First-principles data

compound; space group; system; functional; remark; result
ZrIr4Sn6; I-42m, no. 121; -; SOGGA; -; electronic density of states near the Fermi level (within about 0.4 eV) 0.443 states/eV per atom
YCrPt6; P4/mmm, no. 123; Pd_Pt defect (next to 8 Pt and 4 Y), 1 in 24; HSE06 hybrid DFT; -; "electronic density of states near the Fermi level (within about 0.4 eV) 0.522 states/eV per atom; DOS spin polarization near EF 23.23 %; net μ_spin per cell 9.087 μ_B; largest local magnetic moment (spin contribution) 3.479 μ_B"
orthorhombic La2CoO4; -; v_O⁰ defect (6-fold site), 28-atom cell; BEEF-vdW; -; "electronic density of states near the Fermi level (within about 0.4 eV) 0.303 states/eV per atom; DOS spin polarization near EF -73.41 %; net μ_spin per cell 8.002 μ_B; largest local magnetic moment (spin contribution) 1.972 μ_B"
CuAl2O4; Fddd, no. 70; Ni_Cu defect, 1 in 4; r2SCAN meta-GGA; doubtful: the cells may differ in a second way, such as a distortion that only some of them made, so their differences needn't come from the stated change; electronic density of states near the Fermi level (within about 0.4 eV) 0.303 states/eV per atom